PBEsol with spin-orbit coupling gives an SnS-type monolayer of SnS (at -4% biaxial strain, relaxed from a polar start) (remark: not checked against measurements; it has no polar well) a theoretical bandgap energy of 1.1 eV. r2SCAN gives an In atom (bonded to 5 O; 3.30 Å from the defect) at an O vacancy holding one H (charge +1; as H on metal; the missing O was bonded to 1 Ga and 2 Zn; nearest metals Zn at 1.9 Å, Zn at 2.1 Å, Ga at 2.1 Å, Zn at 2.8 Å and In at 3.3 Å) in InGaZnO4 with an amorphous structure (remark: not checked against measurements; a learned potential made the glass; includes a lasting rearrangement of the glass; without the cell's charged background, about 0.2 eV higher per unit of positive charge; with the core hole its sign may differ) an In 1s binding energy shift in the initial-state approximation, relative to the In mean in the pristine film of 0.09 eV and an initial-state In 1s core-level binding energy shift relative to the same atom in the defect-free structure of 0.17 eV. r²SCAN + Boltzmann transport with electron-phonon scattering predicts that beta-MgPd3 (space group Pm-3m) (remark: this method missed its lab check on Hall coefficients for a constant mean free path) has an ordinary Hall coefficient R0 in the weak-field limit at 295 K (negative for electron-like carriers) of -1.54 ×10⁻¹⁰ m³/C and a phonon-limited μH(295 K) of 19 cm2/V·s. ωB97X-D3(BJ) predicts that the pre-reaction complex of the gas-phase ligand exchange AlH(CH3)2 + AlI3 → AlH(CH3)I + Al(CH3)I2 (spin multiplicity 1) has an interatomic distance R(Al-C) for the bond cleaved during the reaction of 1.94 Å, a Mayer bond order for the aluminum–carbon bond that undergoes cleavage in the reaction of 1.16, an interatomic distance R(Al-I) for the bond cleaved during the reaction of 2.58 Å, a Mayer bond order for the aluminum–iodine bond that undergoes cleavage in the reaction of 0.77, a distance between the Al and I atoms that become bonded in the reaction of 2.67 Å and a Mayer bond index of the Al-I bond that the reaction creates of 0.57. r²SCAN+rVV10 gives wurtzite Al0.83Sc0.17N with La on 12.5% of the cation sites (stress-free, one quasi-random Al34Sc8La6N48 cell, single domain) (remark: this method missed its lab check) a d33 of 14.6 pm/V, a d31 of -6.0 pm/V, a d15 of -6.3 pm/V and an effective piezoelectric coefficient d33,f of a clamped film along c of 8.80 pm/V. rev-vdW-DF2//r²SCAN+rVV10 gives the reaction N-AlEt2* + H → N-AlEt(CH2CH2)* + H2 (hydrogen abstraction by a radical; following N-H* + AlEt3 → N-AlEt2* + C2H6; the grafted Al is bonded to one N and one NH2 of the surface) on AlN(10-10) terminated by Al–NH2 and N–H groups (one per surface Al and N, respectively) (slab area 0.93 nm² per cell) (remark: not checked against measurements) a transition-state energy above the adsorbed reactants of -0.03 eV, a transition-state energy relative to the separated reactants of -0.10 eV, a reverse energy barrier from the product state before desorption of 0.55 eV and an overall energy barrier including desorption (largest rise from any state to a subsequent one) of 0.08 eV. optB86b-vdW gives a 4-layer stack of WS2 in AbA CaC BcB CbC stacking (sites lettered from the bottom, anions in capitals) (remark: not checked against measurements) an average electrostatic potential at the atoms of layer 2 relative to those of layer 1 (layers numbered from the bottom) of 64.5 mV, an average electrostatic potential at the atoms of layer 3 relative to those of layer 2 (layers numbered from the bottom) of 57.3 mV and an average electrostatic potential at the atoms of layer 4 relative to those of layer 3 (layers numbered from the bottom) of -7.4 mV. r²SCAN+rVV10 on rescaled r²SCAN geometries predicts that one O atom captured by the Ru monovacancy in RuAl (ruthenium aluminide) (space group Pm-3m) (remark: not checked against measurements) has a log10 of the vacancy concentration per host atom required to trap 50% of the O at 100 °C of -14.0, a log10 of the vacancy concentration per host atom required to trap 50% of the O at 400 °C of -8.2 and a log10 of the vacancy concentration per host atom required to trap 50% of the O at 800 °C of -5.5.